[PBEsol] CaCoMnGe2 (I-4m2, tetragonal), neutral Ge antisite on the Mn site (Ge_Mn), 25-site supercell, all Δμ = 0 relative to the elemental phases: defect formation energy = 1.15 eV
[MS-B86bl] NbW3Se6Te2 (P3m1, trigonal), neutral W antisite on the Te site (W_Te) (site 2 of 2), 36-site supercell, all Δμ = 0 relative to the elemental phases (remark: doubtful: it includes the strain energy of another functional's geometry): defect formation energy = 4.13 eV
[CAM-B3LYP] Ag2CdGeS4 (Pmn21, orthorhombic): theoretical band gap Eg = 4.51 eV; vs expt.: Ag2CdGeS4 (orthorhombic, Pna2_1, Pna21): band gap = 2.32 eV
[r²SCANh] scrutinyite (PbO2), Co at the Pb position (Co_Pb), site fraction 1/8: total magnetization of the cell = 5 Bohr magnetons, largest single-site spin moment (m_max) = 3.243 Bohr magnetons
[PET-MAD-S 1.6 (machine-learned potential)] ordered Cu2Zn0.5Cd0.5SnS4 (C2, monoclinic): Voigt–Reuss–Hill shear modulus = 25.65 GPa, VRH Young's modulus = 68.58 GPa, largest normal-mode wavenumber at the simulation cell's Brillouin-zone center = 329.1 cm-1, alloy formation enthalpy from the I-4 parent compounds Cu2ZnSnS4 and Cu2CdSnS4 = 3.777 meV/atom, Poisson's ratio (Hill) = 0.337, longitudinal sound speed in the polycrystalline material = 4.721 km s⁻¹
[LDA] ordered In0.75Ga0.25Sb (I-42m, tetragonal), neutral vacancy on the Ga sublattice (V_Ga), 40-site supercell, all Δμ = 0 relative to the elemental phases (remark: doubtful): defect formation energy = 1.95 eV
[HSE06] Mg2BiO4 (I41/amd, tetragonal), neutral Bi antisite on the Mg site (Bi_Mg), 28-site supercell, all Δμ = 0 relative to the elemental phases (remark: doubtful: it includes the strain energy of another functional's geometry): defect formation energy = 3.86 eV
[r²SCAN0] CuH6N2Br (C2/c, monoclinic): theoretical max. energy gap near EF = 4.433 eV, theoretical gap between the highest occupied and lowest unoccupied levels = 4.433 eV
[r²SCAN] AgAl6 (R-3m, rhombohedral), Cd at the Ag position (Cd_Ag), site fraction 1/4: substitution energy = 0.44 eV
[HSE06] V2AlC MAX phase, Se at the C position (Se_C), site fraction 1/8 (remark: doubtful: it includes the strain energy of another functional's geometry): substitution energy = 4.45 eV
[HSE06] Lu4B3C4 (P2/m, monoclinic), neutral vacancy on the Lu sublattice (V_Lu) (5-fold site), 44-site supercell, all Δμ = 0 relative to the elemental phases (remark: doubtful: it includes the strain energy of another functional's geometry): defect formation energy = 5.97 eV
[OFR2] PtPd3Se8 (C2/m, monoclinic), neutral Se self-interstitial (Se_i), 36-site supercell, all Δμ = 0 relative to the elemental phases (remark: doubtful: it includes the strain energy of another functional's geometry): defect formation energy = 1.79 eV